DFT results

Within revPBE, orthorhombic OsCoNiSi$_{6}$ (space group Imm2, no. 44) is found to have a density of states within about 0.2 eV of the Fermi level of 0.345 states/eV per atom. Within DFT (LDA), tetragonal GeGa$_{2}$Te$_{4}$ (space group I$\bar{4}$m2, no. 119) (under 4 GPa pressure) (remark: doubtful) is found to have a density of states within about 0.2 eV of the Fermi level of 0.485 states/eV per atom. MoSi2C3 (space group P3m1) was studied in DFT-PBEsol, where its formation energy equals 0.11 eV per atom. GeSi3 (space group P3m1) (-1.5% biaxial strain in the (0001) plane) was studied in DFT (LDA), where its volume equals 19.8 Å³ per atom. Within DFT-r2SCAN, monoclinic HfTiN$_{2}$ (space group C2/m, no. 12) ((001)-plane biaxial strain: +0.8%) is found to have a volume of 10.8 Å³ per atom. A sheet of NbOBrI (-1.5% biaxial strain in its plane) was studied in SCAN, where its ionization energy equals 5.64 eV. Within DFT-PBE, triclinic Cd$_{2}$B$_{2}$O$_{5}$ (space group P$\bar{1}$, no. 2) ((010)-plane biaxial strain: +1.5%) (remark: doubtful) is found to have a hole mass (harmonic mean over directions) of 3.613 m_e. ZnSiO3 (space group C2/m) (-2.25% uniaxial strain along [010], other dimensions held) was studied in DFT-PBEsol, where its energy relative to the unstrained cell equals 6.093 meV/atom and its uniaxial stress, positive in tension equals -8.678 GPa. trigonal Ta$_{3}$Nb$_{3}$C$_{2}$As$_{4}$ (space group P$\bar{3}$m1, no. 164) was studied in DFT-r2SCAN, where its formation energy equals -0.32 eV per atom. Sn4SSe2Te (space group Pmm2) was studied in DFT-PBE (remark: doubtful: it includes the strain energy of another functional's geometry), where its formation energy equals -0.35 eV per atom. anatase TiO$_{2}$ ((110)-plane biaxial strain: -3%, cell clamped out of plane) was studied in r2SCAN+rVV10, where its calculated band gap equals 2.45 eV. Experimentally, unstrained TiO2 (anatase, I41/amd) has a band gap of 3.2 eV (bulk). Within PET-OMat-S (machine-learned potential), Sr2CrVO6 (space group P4/mmm) (P4/mmm order with 33% unlike pairs) is found to have a volume of 11.9 Å³ per atom.